Mn3Fe5(11-20) (#166), 6.1 Å slab | DFT-r2SCAN (remark: doubtful: it includes the strain energy of another functional's geometry) | specific surface energy: 1.00 J m⁻²
KHS(11-20) (#160), 9.8 Å slab | MACE-MPA-0 (machine-learned potential) | specific surface energy: 0.23 J m⁻²
Mo4GaGeC2(11-20) (#187), 7.7 Å slab | DFT (LDA) (remark: doubtful: it includes the strain energy of another functional's geometry) | specific surface energy: 2.57 J m⁻²
Mg3SnSe4(100) (#121), 15.4 Å slab | DFT-HSE06 (remark: doubtful: it includes the strain energy of another functional's geometry) | specific surface energy: 0.79 J m⁻²
LaRuIrB2(100) (#119), 3.9 Å slab | DFT-PBEsol | specific surface energy: 2.21 J m⁻²
Ru3Ir(100) (#59), 4.3 Å slab | DFT-PBEsol | specific surface energy: 2.95 J m⁻²
KMnCl3 (P4/mbm), (100) surface, 10.3 Å film | SCAN+rVV10 (remark: not the ground state; doubtful: it includes the strain energy of another functional's geometry) | specific surface energy: 0.30 J m⁻²
LiAg3Cl4(100) (#121), 5.8 Å slab | DFT-r2SCAN | specific surface energy: 0.34 J m⁻²
Ti2MoAl3(100) (#65), 4.1 Å slab | DFT-r2SCAN | specific surface energy: 1.75 J m⁻²
FeAs4(001) (#12), 9.3 Å slab | SevenNet-l3i5 (machine-learned potential) | specific surface energy: 0.78 J m⁻²
Pd6Sn2Si(10-10) (#189), 12.0 Å slab | DFT-PBEsol | specific surface energy: 1.42 J m⁻²
Be2SnSiP4(100) (#82), 10.5 Å slab | r²SCAN+rVV10 | specific surface energy: 1.38 J m⁻²
Pd4Au3Sn2(010) (#12), 4.1 Å slab | PET-OMat-S (machine-learned potential) | specific surface energy: 0.95 J m⁻²
Mo3RuCo2Si3 (P3m1), (11-20) surface, 7.9 Å film | MACE-MPA-0 (machine-learned potential) | specific surface energy: 1.95 J m⁻²
Nb3Mo2Ru(010) (#65), 13.5 Å slab | DFT-HSE06 (remark: doubtful: it includes the strain energy of another functional's geometry) | specific surface energy: 2.83 J m⁻²
Rh3Ga2Al2(0001) (#166), 20.2 Å slab | WC (remark: doubtful: it includes the strain energy of another functional's geometry) | specific surface energy: 1.29 J m⁻²
Pd3Te2(110) (#63), 11.1 Å slab | DFT-r2SCAN | specific surface energy: 0.70 J m⁻²
ZrTi4Ir(100) (#12), 4.0 Å slab | DFT-HSE06 (remark: doubtful: it includes the strain energy of another functional's geometry) | specific surface energy: 2.50 J m⁻²
V2Mo3Cr4(10-10) (#164), 7.3 Å slab | r²SCAN+rVV10 | specific surface energy: 3.75 J m⁻²
NaAlF4(110) (#63), 7.1 Å slab | PET-MAD-S 1.6 (machine-learned potential) | specific surface energy: 0.60 J m⁻²
BaPbCl4(101) (#123), 4.1 Å slab | PET-OMat-S (machine-learned potential) | specific surface energy: 0.16 J m⁻²
V2MoCr(110) (#123), 4.2 Å slab | r²SCAN+rVV10 | specific surface energy: 3.26 J m⁻²
Sc4C2SbTe (P-6m2), (11-20) surface, 6.9 Å film | TM (remark: doubtful: it includes the strain energy of another functional's geometry) | specific surface energy: 1.41 J m⁻²
L12 TaIr3(311) (#221), 7.0 Å slab | DFT-HSE06 (remark: doubtful: it includes the strain energy of another functional's geometry) | specific surface energy: 3.82 J m⁻²
CaMgAuIn(110) (#12), 12.4 Å slab | DFT-HSE06 (remark: doubtful: it includes the strain energy of another functional's geometry) | specific surface energy: 0.95 J m⁻²
MgMnF4(110) (#15), 9.2 Å slab | r²SCAN+rVV10 | specific surface energy: 0.76 J m⁻²
MgPt2Si2(010) (#12), 6.8 Å slab | DFT-PBEsol | specific surface energy: 2.12 J m⁻²
Ta3NbC(110) (#12), 9.4 Å slab | HSE12s (remark: doubtful: it includes the strain energy of another functional's geometry) | specific surface energy: 3.41 J m⁻²
RbCo3O6(010) (#12), 12.6 Å slab | DFT-PBEsol | specific surface energy: 1.18 J m⁻²
CoTeO3(001) (#62), 7.9 Å slab | r²SCAN+rVV10 (remark: not the ground state; doubtful: it includes the strain energy of another functional's geometry) | specific surface energy: 0.87 J m⁻²
C54 TiGe2(001), 10.9 Å slab | DFT-r2SCAN | specific surface energy: 1.65 J m⁻²
Ti2MoCu(110) (#225), 6.5 Å slab | DFT-PBEsol | specific surface energy: 2.31 J m⁻²